Computed values

Q: What does HSE06 on r2SCAN geometries give for an O atom (neighbours Zn at 1.96 Å (which has 3 O), Zn at 1.97 Å (4 O), In at 2.20 Å (4 O); 2.6 Å from the defect) at an O vacancy (charge +1; the missing O was bonded to 1 In and 2 Zn; nearest metals Zn at 1.6 Å, In at 2.0 Å, Zn at 2.5 Å, Zn at 3.3 Å and Zn at 3.4 Å) in amorphous multicomponent oxide with In, Ga and Zn cations in a mole ratio of 2:1:3 (remark: not checked against measurements; a learned potential made the glass; the structure isn't a minimum in HSE06; it may ionize in a larger cell; this form is never the stable one in HSE06)?
A: The isotropic ¹⁷O hyperfine coupling is -123 MHz, the principal ¹⁷O hyperfine value (smallest in size) is -99.0 MHz, the principal ¹⁷O hyperfine value (middle in size) is -100 MHz and the principal ¹⁷O hyperfine value (largest in size) is -168 MHz.

Task: estimate the LAK on r2SCAN geometries result for an O atom (neighbours Ga at 1.85 Å (which has 4 O), In at 2.16 Å (6 O), In at 2.24 Å (6 O), Zn at 2.30 Å (4 O); 2.74 Å from the defect) at interstitial H (charge 0; as H on metal; nearest metals Zn at 1.8 Å, In at 2.7 Å, In at 3.0 Å, Zn at 3.4 Å and Zn at 3.5 Å) in amorphous InGaZnO4 of low density (5.24 g/cm³) (remark: a learned potential made the glass; this form is never the stable one in HSE06).
Answer: isotropic ¹⁷O hyperfine coupling -21.9 MHz, principal ¹⁷O hyperfine value (smallest in size) -10.8 MHz, principal ¹⁷O hyperfine value (middle in size) -11.2 MHz and principal ¹⁷O hyperfine value (largest in size) -43.6 MHz

Task: estimate the HSE06 on r2SCAN geometries result for an O atom (neighbours Ga at 1.85 Å (which has 4 O), Ga at 1.85 Å (3 O), Zn at 1.96 Å (4 O); 3.36 Å from the defect) at an O vacancy (charge +1; the missing O was bonded to 3 Ga; nearest metals Ga at 1.8 Å, Ga at 2.0 Å, Ga at 2.1 Å, Zn at 3.3 Å and Zn at 3.6 Å) in a-GaZnO (Ga:Zn = 1:1) (remark: not checked against measurements; a learned potential made the glass; this form is never the stable one in HSE06).
Answer: isotropic ¹⁷O hyperfine coupling -68.0 MHz, principal ¹⁷O hyperfine value (smallest in size) -54.7 MHz, principal ¹⁷O hyperfine value (middle in size) -55.2 MHz and principal ¹⁷O hyperfine value (largest in size) -94.2 MHz

Task: estimate the LAK on r2SCAN geometries result for an O atom (neighbours Ga at 1.91 Å (which has 4 O), Zn at 1.99 Å (5 O), Ga at 2.02 Å (5 O), Zn at 2.14 Å (4 O); 2.33 Å from the defect) at an O vacancy holding two H (charge +1; as two H on metals; the missing O was bonded to 3 Ga and 1 Zn; nearest metals Ga at 1.8 Å, Ga at 2.0 Å, Ga at 2.4 Å, Zn at 2.5 Å and Ga at 3.5 Å) in amorphous In-Ga-Zn oxide (In:Ga:Zn = 1:4:1) (remark: a learned potential made the glass; the structure isn't a minimum in HSE06; this form is never the stable one in HSE06).
Answer: isotropic ¹⁷O hyperfine coupling -57.6 MHz, principal ¹⁷O hyperfine value (smallest in size) -37.9 MHz, principal ¹⁷O hyperfine value (middle in size) -38.0 MHz and principal ¹⁷O hyperfine value (largest in size) -96.8 MHz

Task: estimate the HSE06 on r2SCAN geometries result for an O atom (neighbours Ga at 1.91 Å (which has 3 O), Zn at 1.99 Å (4 O), In at 2.09 Å (5 O), Zn at 2.10 Å (5 O); 2.51 Å from the defect) at an O vacancy (charge +1; the missing O was bonded to 1 In and 2 Ga; nearest metals Ga at 1.8 Å, Ga at 2.0 Å, In at 2.3 Å, Ga at 3.4 Å and Zn at 3.6 Å) in amorphous In-Ga-Zn oxide (In:Ga:Zn = 2:3:1) (remark: not checked against measurements; a learned potential made the glass; this form is never the stable one in HSE06).
Answer: isotropic ¹⁷O hyperfine coupling -94.0 MHz, principal ¹⁷O hyperfine value (smallest in size) -80.0 MHz, principal ¹⁷O hyperfine value (middle in size) -80.0 MHz and principal ¹⁷O hyperfine value (largest in size) -121 MHz

Q: What does HSE06 on r2SCAN geometries give for an O atom (neighbours Ga at 1.83 Å (which has 3 O), Ga at 1.89 Å (5 O), Ga at 1.99 Å (5 O); 2.93 Å from the defect) at an O vacancy (charge +1; the missing O was bonded to 3 Ga; nearest metals Ga at 1.8 Å, Ga at 1.8 Å, Ga at 2.1 Å, Ga at 3.6 Å and Ga at 3.7 Å) in a-InGaO (In:Ga = 1:5) (remark: not checked against measurements; a learned potential made the glass; this form is never the stable one in HSE06)?
A: The isotropic ¹⁷O hyperfine coupling is -53.8 MHz, the principal ¹⁷O hyperfine value (smallest in size) is -42.0 MHz, the principal ¹⁷O hyperfine value (middle in size) is -42.3 MHz and the principal ¹⁷O hyperfine value (largest in size) is -77.1 MHz.

Task: estimate the LAK on r2SCAN geometries result for an O atom (neighbours In at 2.11 Å (which has 5 O), In at 2.13 Å (6 O), In at 2.26 Å (7 O), In at 2.31 Å (6 O); 2.81 Å from the defect) at an O vacancy (charge +1; the missing O was bonded to 3 In; nearest metals In at 2.0 Å, In at 2.1 Å, In at 2.3 Å, In at 3.3 Å and Ga at 3.6 Å) in amorphous multicomponent oxide with In, Ga and Zn cations in a mole ratio of 3:1:1 (remark: not checked against measurements; a learned potential made the glass; it may ionize in a larger cell; this form is never the stable one in HSE06).
Answer: isotropic ¹⁷O hyperfine coupling -32.4 MHz, principal ¹⁷O hyperfine value (smallest in size) -27.1 MHz, principal ¹⁷O hyperfine value (middle in size) -27.3 MHz and principal ¹⁷O hyperfine value (largest in size) -42.8 MHz

Q: What does HSE06 on r2SCAN geometries give for an O atom (neighbours Zn at 1.98 Å (which has 4 O), Zn at 2.02 Å (4 O), Zn at 2.12 Å (4 O), In at 2.15 Å (5 O); 2.67 Å from the defect) at an O vacancy holding two H (charge +1; as two H on metals; the missing O was bonded to 1 In and 3 Zn; nearest metals Zn at 1.7 Å, In at 1.9 Å, Zn at 2.2 Å, Zn at 2.7 Å and In at 3.2 Å) in a-InZnO (In:Zn = 1:2) (remark: a learned potential made the glass; this form is never the stable one in HSE06)?
A: The isotropic ¹⁷O hyperfine coupling is -10.2 MHz, the principal ¹⁷O hyperfine value (smallest in size) is -1.1 MHz, the principal ¹⁷O hyperfine value (middle in size) is -1.2 MHz and the principal ¹⁷O hyperfine value (largest in size) is -28.5 MHz.

Q: What does r²SCAN give for an O atom (neighbours In at 2.07 Å (which has 6 O), In at 2.20 Å (6 O), In at 2.24 Å (6 O), In at 2.42 Å (5 O); 2.53 Å from the defect) at an O vacancy (charge +1; the missing O was bonded to 2 In and 1 Ga; nearest metals Ga at 1.9 Å, In at 2.0 Å, In at 2.7 Å, In at 3.3 Å and In at 3.5 Å) in a-InGaO (In:Ga = 2:1) (remark: not checked against measurements; a learned potential made the glass; it may ionize in a larger cell; this form is never the stable one in HSE06)?
A: The isotropic ¹⁷O hyperfine coupling is -56.6 MHz, the principal ¹⁷O hyperfine value (smallest in size) is -47.8 MHz, the principal ¹⁷O hyperfine value (middle in size) is -48.1 MHz and the principal ¹⁷O hyperfine value (largest in size) is -74.0 MHz.

Task: estimate the LAK on r2SCAN geometries result for an O atom (neighbours Ga at 1.87 Å (which has 5 O), In at 2.09 Å (6 O), In at 2.19 Å (4 O), In at 2.40 Å (6 O); 3.54 Å from the defect) at an O vacancy (charge +1; the missing O was bonded to 2 In and 1 Ga; nearest metals In at 2.0 Å, In at 3.0 Å, Ga at 3.1 Å, Ga at 3.2 Å and Ga at 3.3 Å) in a-InGaO (In:Ga = 1:1) (remark: not checked against measurements; a learned potential made the glass; this form is never the stable one in HSE06).
Answer: isotropic ¹⁷O hyperfine coupling -74.5 MHz, principal ¹⁷O hyperfine value (smallest in size) -62.7 MHz, principal ¹⁷O hyperfine value (middle in size) -63.0 MHz and principal ¹⁷O hyperfine value (largest in size) -97.7 MHz

Q: What does HSE06 on r2SCAN geometries give for an O atom (neighbours Ga at 1.80 Å (which has 4 O), Ga at 1.81 Å (5 O), Ga at 1.93 Å (5 O); H at 2.21 Å; 2.21 Å from the defect) at interstitial H (charge 0; as H on metal; nearest metals Ga at 1.8 Å, Ga at 2.2 Å, Ga at 2.6 Å, Ga at 2.8 Å and Ga at 3.4 Å) in am-Ga2O3 (remark: a learned potential made the glass; this form is never the stable one in HSE06)?
A: The isotropic ¹⁷O hyperfine coupling is -26.8 MHz, the principal ¹⁷O hyperfine value (smallest in size) is -18.8 MHz, the principal ¹⁷O hyperfine value (middle in size) is -18.9 MHz and the principal ¹⁷O hyperfine value (largest in size) is -42.5 MHz.

Task: estimate the LAK on r2SCAN geometries result for an O atom (neighbours Ga at 1.82 Å (which has 3 O), Zn at 1.94 Å (4 O), Zn at 2.02 Å (4 O); 5.92 Å from the defect) at an O vacancy holding one H (charge 0; as H on metal; the missing O was bonded to 1 Ga and 3 Zn; nearest metals Ga at 1.7 Å, Zn at 2.2 Å, Zn at 2.3 Å, Zn at 2.7 Å and Zn at 3.3 Å) in a-GaZnO (Ga:Zn = 1:5) (remark: not checked against measurements; a learned potential made the glass; it may ionize in a larger cell; this form is never the stable one in HSE06).
Answer: isotropic ¹⁷O hyperfine coupling -49.3 MHz, principal ¹⁷O hyperfine value (smallest in size) -32.3 MHz, principal ¹⁷O hyperfine value (middle in size) -32.8 MHz and principal ¹⁷O hyperfine value (largest in size) -82.8 MHz

Task: estimate the LAK on r2SCAN geometries result for an O atom (neighbours Ga at 1.88 Å (which has 4 O), Zn at 2.05 Å (4 O), Zn at 2.10 Å (5 O), Zn at 2.14 Å (5 O); 2.47 Å from the defect) at an O vacancy (charge +1; the missing O was bonded to 3 Ga; nearest metals Ga at 1.7 Å, Ga at 1.7 Å, Zn at 3.1 Å, Ga at 3.3 Å and Zn at 3.3 Å) in amorphous multicomponent oxide with In, Ga and Zn cations in a mole ratio of 1:3:2 (remark: not checked against measurements; a learned potential made the glass; this form is never the stable one in HSE06).
Answer: isotropic ¹⁷O hyperfine coupling -49.9 MHz, principal ¹⁷O hyperfine value (smallest in size) -39.5 MHz, principal ¹⁷O hyperfine value (middle in size) -40.4 MHz and principal ¹⁷O hyperfine value (largest in size) -69.8 MHz

Q: What does LAK on r2SCAN geometries give for an O atom (neighbours Zn at 1.89 Å (which has 4 O), Zn at 2.00 Å (4 O), In at 2.11 Å (4 O), In at 2.35 Å (6 O); 3.77 Å from the defect) at an O vacancy holding one H (charge 0; as H on metal; the missing O was bonded to 2 In and 1 Zn; nearest metals In at 1.8 Å, Zn at 2.0 Å, In at 2.2 Å, In at 3.5 Å and Ga at 3.5 Å) in amorphous multicomponent oxide with In, Ga and Zn cations in a mole ratio of 4:2:3 (remark: not checked against measurements; a learned potential made the glass; it may ionize in a larger cell; this form is never the stable one in HSE06)?
A: The isotropic ¹⁷O hyperfine coupling is -63.8 MHz, the principal ¹⁷O hyperfine value (smallest in size) is -52.4 MHz, the principal ¹⁷O hyperfine value (middle in size) is -52.6 MHz and the principal ¹⁷O hyperfine value (largest in size) is -86.5 MHz.

Task: estimate the HSE06 on r2SCAN geometries result for an O atom (neighbours Zn at 1.95 Å (which has 4 O), Zn at 1.97 Å (4 O), Zn at 1.98 Å (4 O), Zn at 2.00 Å (5 O); 2.35 Å from the defect) at interstitial H (charge 0; as H on metal; nearest metals Zn at 1.7 Å, Zn at 1.8 Å, Zn at 2.8 Å, Zn at 2.9 Å and In at 2.9 Å) in a-InZnO (In:Zn = 1:3) (remark: a learned potential made the glass; the structure isn't a minimum in HSE06; this form is never the stable one in HSE06).
Answer: isotropic ¹⁷O hyperfine coupling -34.5 MHz, principal ¹⁷O hyperfine value (smallest in size) -7.0 MHz, principal ¹⁷O hyperfine value (middle in size) -7.1 MHz and principal ¹⁷O hyperfine value (largest in size) -89.5 MHz

Task: estimate the HSE06 on r2SCAN geometries result for an O atom (neighbours Ga at 1.88 Å (which has 3 O), Ga at 1.88 Å (5 O), Zn at 2.32 Å (5 O), In at 2.51 Å (5 O); 3.17 Å from the defect) at an O vacancy (charge +1; the missing O was bonded to 1 In and 2 Ga; nearest metals Ga at 1.6 Å, Ga at 2.0 Å, In at 2.5 Å, Zn at 3.4 Å and Zn at 3.5 Å) in amorphous multicomponent oxide with In, Ga and Zn cations in a mole ratio of 2:1:2 (remark: not checked against measurements; a learned potential made the glass; the structure isn't a minimum in HSE06; it may ionize in a larger cell; this form is never the stable one in HSE06).
Answer: isotropic ¹⁷O hyperfine coupling -33.6 MHz, principal ¹⁷O hyperfine value (smallest in size) -22.7 MHz, principal ¹⁷O hyperfine value (middle in size) -23.2 MHz and principal ¹⁷O hyperfine value (largest in size) -54.8 MHz